{"compound": "SiHOC(CH3)(CHC(CH3)(O))* → SiOC(CH3)(CHC(CH3)(O))* + H* on Mo(110)", "method": "optB88-vdW//rev-vdW-DF2", "remark": "not checked against measurements", "ΔE_rxn (species adsorbed separately) [eV]": -0.05}
{"compound": "chlorine substituting for oxygen in amorphous indium zinc oxide with In:Zn = 1:2", "system": "O site with bond lengths of 1.96, 2.03 Å (O–Zn) and 2.06, 2.46 Å (O–In) before defect formation, εF at the CBM, μ = ½E(Cl2) and ½E(O2)", "method": "hybrid DFT (HSE06)", "remark": "a learned potential made the glass; not checked against measurements; one site in one model; the ion has left its site, so it's more like an interstitial near a neutral vacancy", "ΔEf (charge -1) [eV]": 2.02}
{"compound": "polar o-phase (Pca21) Hf0.5Zr0.5O2 (011) film with 3 layers of metal ions and vacuum on both sides", "system": "polar c axis, alternating Hf/Zr layers, bare surfaces named for the polarization before relaxation", "method": "one-shot HSE06 on r2SCAN+rVV10 orbitals and geometries", "remark": "not checked against measurements", "ΔE_bulk of the parent phase relative to the m-phase (P21/c) [meV per cation]": 66.1}
{"compound": "two-atom system of uncharged Ga and Br in free space", "system": "lowest potential curve found, separated-atom asymptote set to zero", "method": "scalar-relativistic ωB97M-V", "remark": "not checked against measurements", "interatomic potential energy U(r) at r = 0.25 Å [eV]": 10987.3, "interatomic potential energy U(r) at r = 0.3 Å [eV]": 7163.8, "interatomic potential energy U(r) at r = 0.35 Å [eV]": 4749.1, "interatomic potential energy U(r) at r = 0.4 Å [eV]": 3302.7, "interatomic potential energy U(r) at r = 0.45 Å [eV]": 2372.1, "interatomic potential energy U(r) at r = 0.5 Å [eV]": 1725.7}